Calculated properties

r2SCAN+U predicts that the 2p3/2 core orbital of nickel in tetragonal La4Ni3O10 has a core-level binding energy referenced to the Fermi level of 856.47 eV.
r²SCAN predicts that the 4f core orbital of gold in hexagonal YAuSi (yttrium gold silicide) [P6_3/mmc] (reference: gold, in space group 225) has a core-level binding energy referenced to the Fermi level of 85.29 eV, a core-electron binding energy shift (ΔCEBE) of 1.29 eV, an initial-state contribution to the core-level shift of 1.33 eV and a core-level shift due to final-state effects of -0.04 eV.
HSE gives the 4f7/2 core orbital of tungsten in cubic W [Im-3m] a core-level binding energy referenced to the Fermi level of 31.32 eV.
r²SCAN predicts that the 3d core orbital of rhodium in tetragonal SrRhGe3 (strontium rhodium germanide) [I4mm] (reference: rhodium, in space group 225) has a core-level binding energy referenced to the Fermi level of 307.03 eV, a core-electron binding energy shift (ΔCEBE) of -0.17 eV, an initial-state contribution to the core-level shift of -0.60 eV and a core-level shift due to final-state effects of 0.43 eV.